DFT results

Crystal	System	Theory	Remark	Thickness below which it is more stable than the α (corundum, R-3c) phase (at that phase's density) [nm]
free film of θ (C2/m) Al2O3	Δμ(H2O) = -1.0 eV vs. the isolated molecule at 0 K, from bulk and surface energy terms alone	PBEsol on r²SCAN+rVV10 geometries	the same calculation in r2SCAN+rVV10 missed its lab check; rough under about 2 nm	0.62